* PbB2Se4 (space group I422), (100) surface, 7.4 Å film: HISS+SOC ionization energy 6.39 eV
* monoclinic lead hafnate (space group C2/m), (1 1 0) face, thickness t = 14.9 Å: PBEsol ionization energy 4.94 eV
* rhombohedral As4BGa2In (space group R3m), (11-20) face, thickness t = 3.9 Å: r2SCAN ionization energy 5.53 eV
* rhombohedral cobalt(III) chloride (space group R-3), ultrathin sheet, 1-layer: r2SCAN+rVV10 ionization energy 7.19 eV
* orthorhombic K3NbSe2Te2 (space group Fmm2), (1 1 0) face, thickness t = 8.1 Å: r2SCAN ionization energy 5.42 eV
* triclinic AsSSi (space group P-1), ultrathin sheet, 1-layer: HSE03 ionization energy 5.94 eV
* monoclinic CdHg2Se3 (space group Cc), (0 1 0) face, thickness t = 6.5 Å: PBEsol ionization energy 5.31 eV
* cubic F6PdRb2 (space group Fm-3m), (1 1 1) face, thickness t = 9.9 Å: PBEsol ionization energy 6.92 eV
* Sr4BiTe2Br (space group I4/mmm), (100) surface, 6.6 Å film: HISS+SOC ionization energy 3.92 eV
* monoclinic Ga2GeMgO6 (space group C2/c), (1 1 0) face, thickness t = 12.9 Å: LDA ionization energy 7.68 eV
* ClI2Rh, ultrathin sheet: PBEsol ionization energy 5.66 eV
* In2Al3P3As2 (space group Cm), (010) surface, 8.1 Å film: SOGGA ionization energy 5.33 eV
* eta-uranium trioxide, (1 0 0) face, thickness t = 5.2 Å: r2SCAN+rVV10 ionization energy 8.04 eV
* MgCd2Hg2S5 (space group Imm2), (100) surface, 8.2 Å film: HSEsol ionization energy 6.42 eV
* cubic Br6Rb2Re (space group Fm-3m), (1 1 0) face, thickness t = 11.1 Å: HSE06 (remark: not the ground state) ionization energy 6.75 eV
* LiCl (space group F-43m), (110) surface, 15.4 Å film: LDA ionization energy 7.71 eV
* orthorhombic Cd3Se2Te (space group Imm2), (0 1 0) face, thickness t = 6.6 Å: EV93 ionization energy 4.97 eV
* tetragonal zinc silicate (space group I-42m), (1 0 1) face, thickness t = 8.1 Å: HSE06 ionization energy 8.14 eV
* Cs2PtF4Cl2 (space group I4/mmm), (100) surface, 7.0 Å film: MGGAC ionization energy 7.44 eV
* Ca4GeS5, film, in (100) orientation,, ~9 Å thick, indexed on the ordered crystal's axes, outermost Ca replaced by Pb: BLYP ionization energy 4.10 eV
* orthorhombic silver copper sulfide (space group Pnma), (1 0 0) face, thickness t = 7.9 Å: sX-LDA ionization energy 4.11 eV
* trigonal InO3Si (space group P-31m), (11-20) face, thickness t = 9.5 Å: LDA ionization energy 7.33 eV
* monoclinic Ag2BaS2SiTe2 (space group C2), (1 0 0) face, thickness t = 14.2 Å: r2SCAN (remark: doubtful: the cells may differ in a second way, such as a distortion that only some of them made, so their differences needn't come from the stated change) ionization energy 5.31 eV
* monoclinic Se4SnZr (space group P2_1/m), ultrathin sheet, 1-layer: r2SCAN+D3(BJ) ionization energy 6.20 eV